Calculated properties

rev-vdW-DF2 run on Ag₂CdS₃SiTe (space group Cm, monoclinic) finished: m_e* = 0.14 mₑ
GGA-PBEsol run on As₄Ga₆PSb (space group Pmm2, orthorhombic) (remark: doubtful: the gap is so narrow that the bands may be inverted) finished: m_e* = 0.03 mₑ
r²SCAN run on Pb₃SSe₃Sn (space group R3m, rhombohedral) (remark: doubtful) finished: m_e* = 0.14 mₑ
GGA-PBEsol run on Ag₂F₂Pb₂SeTe (space group P4mm, tetragonal) (remark: doubtful) finished: m_e* = 0.28 mₑ
r²SCAN run on AgIrS₂ (space group R3̄m, rhombohedral) finished: m_e* = 0.32 mₑ
rMS-RPBEl run on CsKSe (space group R3̄m, rhombohedral) finished: m_e* = 0.37 mₑ
GGA-PBEsol run on O₈PVY₂ (space group I4̄m2, tetragonal) finished: m_e* = 1.76 mₑ
r²SCAN run on Na2SrSnTe4 (space group I-42m) finished: m_e* = 0.34 mₑ
GGA-PBEsol run on ordered Mg₀.₅Cd₀.₅SiAs₂ (space group I4̄, tetragonal) finished: m_e* = 0.13 mₑ
r²SCAN run on Cs₂SnTe₄Zn₂ (space group C2/m, monoclinic) (remark: doubtful) finished: m_e* = 0.35 mₑ
GGA-PBEsol run on Ag₃I₄Li (space group I4̄2m, tetragonal) finished: m_e* = 0.22 mₑ
GLLB-SC run on BeSTeZn (space group Cm, monoclinic) (remark: doubtful) finished: m_e* = 0.41 mₑ